{"compound": "bare TiN(100) surface", "system": "RuO4 adsorbed on a full inhibitor layer of butanethiol (bound by BuSH → C4H9S* + ½ H2; 5.6 per nm²), 1.78 nm² cell", "method": "transition-state theory on optB88-vdW//r²SCAN+rVV10", "remark": "not checked against measurements; the reference layer relaxed to a lower form; with estimated vibrations", "Arrhenius E_des for intact molecular desorption at 250 °C [eV]": 0.50, "log10(k_des/s⁻¹) for molecular desorption at 150 °C": 9.4, "log10(k_des/s⁻¹) for molecular desorption at 250 °C": 10.6, "log10(k_des/s⁻¹) for molecular desorption at 350 °C": 11.3}
{"compound": "clean (110) facet of Mo", "system": "tricarbonyl(cycloheptatriene)molybdenum adsorbed on a full inhibitor layer of aniline (bound by aniline → C6H6N* + ½ H2; 2.6 per nm²), less one molecule per cell,, 1.54 nm² cell", "method": "transition-state theory on r²SCAN+rVV10", "remark": "not checked against measurements; the adsorbed molecule has taken so much charge that it has all but reacted; with estimated vibrations", "Arrhenius E_des for intact molecular desorption at 250 °C [eV]": 5.43, "log10 of the pre-exponential factor for molecular desorption in s⁻¹ at 250 °C": 21.3, "log10(k_des/s⁻¹) for molecular desorption at 150 °C": -43.4, "log10(k_des/s⁻¹) for molecular desorption at 250 °C": -31.0, "log10(k_des/s⁻¹) for molecular desorption at 350 °C": -22.6}